Task: estimate the DFT-PBEsol result for trigonal AlMo₂Ti₂C₃ (P3m1, no. 156).
Answer: E_f -0.54 eV per atom

Task: estimate the DFT-HSE06 result for monoclinic Pd₈V₃Ti (C2/m, no. 12) (remark: doubtful: it includes the strain energy of another functional's geometry).
Answer: E_f -0.43 eV per atom

Q: What does vdW-DF-cx give for tetragonal NiIrO₄ (I4₁md, no. 109)?
A: The average DOS within approximately ±0.4 eV of the Fermi level is 0.617 states/eV per atom, the DOS spin polarization near E_F is 0.80 % and the largest on-site spin moment is 0.672 μ_B.

Task: estimate the M08-HX result for sodium at the potassium position (NaK) in orthorhombic K₂SiP₂ (Ibam, no. 72) (on 1 of 12 sublattice sites).
Answer: computed largest E_g near the Fermi energy 3.698 eV and computed energy separation between the highest filled and lowest empty states 3.698 eV